Computed values

Crystal, Symmetry, Case, Functional, Electron band mass [m_0]
WMoSe2Te2, P-6m2, -, LDA (VWN), 0.69
tetragonal Hf2SnSiO8, "I-4m2, No. 119", +1.5% biaxial strain in the (001) plane, DFT (PBE), 0.54
trigonal GaAl3N4, "P3m1, No. 156", -1.5% biaxial strain in the (0001) plane, DFT (PBEsol), 0.28
orthorhombic SnSi3C4, "Amm2, No. 38", -0.8% uniaxial strain along [100], DFT (PBEsol), 0.29